## Ti2Sn (I4/mmm), under +1.2% shear between [001] and [100]
r2SCAN-L results
density of states within about 0.2 eV of the Fermi level: 1.124 states/eV per atom
mean Fermi velocity: 1.807 10⁵ m/s
energy relative to the unstrained cell: 0.765 meV/atom
shear stress: 1.134 GPa

## TiRuRh2 (P4/mmm), in the TiRuNi2 lattice
LDA results
density of states within about 0.2 eV of the Fermi level: 0.937 states/eV per atom
mean Fermi velocity: 4.469 10⁵ m/s

## AlCu (P6/mmm), -1.2% uniaxial strain along [1-100]
LDA results
density of states within about 0.2 eV of the Fermi level: 0.293 states/eV per atom
energy relative to the unstrained cell: 0.944 meV/atom
uniaxial stress, positive in tension: -1.786 GPa

## SnCd3SSe3 (R3m), at 1 GPa
r2SCAN results
density of states within about 0.2 eV of the Fermi level: 0.102 states/eV per atom